Calculated properties

Si₀.₅Ge₀.₅(100)-(2×1), with one F on each dimer atom, etch step (*Si)2GeF2 + F(g) → (*Si)GeF3 + *Si• (F• breaking the Ge-Si back bond, from the Ge side; once the site has reacted with 1 F2), at a site where one Ge atom starts bonded to F at 1.72, F at 1.77, Si at 2.39, Si at 2.40 Å, 1.22 nm² cell | rev-vdW-DF2//r2SCAN+rVV10 (remark: r2SCAN+rVV10 missed its lab check on barriers; a barrierless path may exist; a lower path may exist; its electronic state is in doubt; one random arrangement of the alloy; semilocal DFT tends to lower or remove radicals' barriers; the etchant has already bound at the start; the path was followed in a higher electronic state; the saddle may be that of another motion) | forward activation energy, relative to the initial state (IS): 0.35 eV
the reaction C6H6* → CHCHCHCHCHCH* on Cu(111) | RPBE//rev-vdW-DF2 (remark: the reactant is unbound in this method, so this means little) | reaction barrier measured from the adsorbed reactant: 2.77 eV